Calculated properties

formula; system; theory; remark; result
diamond cubic Si; pair made of Se on a lattice site and interstitial Cl (Se_Si–Clᵢ), net magnetization 0 μB (q = +1), 1 μB (q = 0); HISS; "it has rearranged away from the named sites; depends on the cell's size"; "mass-weighted displacement ΔQ between the charge states (+1/0) 0.42 amu^½ Å; largest displacement of an atom between the charge states (+1/0) 0.03 Å"
the aqueous cleavage of the Ge-Si bond of Ge(SiH3)3-SiH3 (a cluster model of SiGe) by acid hydrolysis with H3O⁺; 3 further explicit waters, etchant at 1 mol/L, dissociative path; r2SCAN-D4/SMD//B3LYP-D4; "this method missed its lab check; the change with temperature is unreliable; ωB97M-V's barriers for Ge and SiGe are far above those from measured etch rates"; "log10 of the Eyring rate per bond in s⁻¹ (80 °C, 1 mol/L of etchant) -18.2; log10 of the Eyring rate per bond in s⁻¹ (160 °C, 1 mol/L of etchant) -14.0"
hydroxylated m-HfO₂(1̄11) with 2.3 terminal and 2.3 bridging OH groups per nm²; "band of the torsion of OH bonded to Hf (mixed with the Hf-O stretch of OH bonded to Hf; motion of the slab's own bonds; 3 modes per cell) at the reacting site before the step O-H* + HfI4 → O-HfI3* + HI, cell covering 1.3 square nanometres"; r2SCAN+rVV10; "not checked against measurements; less sure, as it couples to atoms that were held"; infrared intensity (per cell, field normal to the surface) 43 km/mol
Sc on Hf's site near the interface of monoclinic HfO2(001) on amorphous SiO2; interface 2 + 1.1 Å into m-HfO₂, 7 oxygen neighbours; HSE06 hybrid DFT; one site in one model; "net spin moment (charge state 0) 1 μB; length of the Sc atom's shortest bond, to O (charge state 0) 1.913 Å; intrinsic atomic orbital (IAO) charge of the Sc atom (charge state 0) 1.40 e; largest Hirshfeld spin of one atom, on O (charge state 0) 0.49 μB"
H₃PO₄-induced Hf–O bond scission in Hf(OH)₃-OSi(OH)₃ (a cluster representing hafnium silicate) in water; 3 additional explicit H₂O, etchant at 1 mol L⁻¹, path starting with binding of the new group at the metal center; ωB97M-V/C-PCM//B3LYP-D4; "this method missed its lab check; the metal has fewer neighbors than in many solids, so may react far more easily than its film; the metal may hold too few waters; ωB97M-V's barriers on metals are below measured ones; forms with a further bridge, which can be much lower, were left out"; log10 of the Eyring rate per bond in s⁻¹ (25 °C, 1 mol/L of etchant) 2.8
Si₀.₅Ge₀.₅(001)-(2×1) at the Si in-plane lattice parameter (ε = −2.0%), otherwise clean; "reaction CH2* → CH* + H* (decomposition of an adsorbed fragment; the group's H moves to a surface Si atom that is two bonds from its site) bridging the two atoms of one dimer (Si and Si), cell cross-section 2.36 nm² parallel to the surface"; r2SCAN+rVV10; "this method missed its lab check on barriers; one random arrangement of the alloy"; "activation barrier 2.05 eV; reverse barrier 1.55 eV"
Si–N bond cleavage in Si(CH₃)₃-NHSiH₃ (SiCN cluster model) by HF₂⁻ and NH₄⁺ in aqueous solution; 1 M pre-complexed etchant, +3 explicit H2O, direct reaction, no adduct formed; ωB97M-V/SMD//B3LYP-D4; this method missed its lab check; "Gibbs energy of the reactant complex relative to the separated reactants (25 °C) 29.2 kJ/mol; Gibbs energy of the transition state relative to the separated reactants (Si-F forms and Si-N breaks, 25 °C) 62.3 kJ/mol; Gibbs energy of the product complex relative to the separated reactants (25 °C) -8.7 kJ/mol"
zircon (ZrSiO₄); pair made of a La-on-Zr substitution and interstitial H (La_Zr–Hᵢ), charge +1, spin 1/2, about C1 symmetry, nucleus: Zr with 8 O at 2.06 to 2.30 Å, 2.22 Å from the atom with the most spin; DD-PBE0 on HSE06 geometries; "this charge is never the stable one; the isotropic part lacks core polarization"; axial ⁹¹Zr hyperfine coupling b (A∥ = a + 2b) 0.56 MHz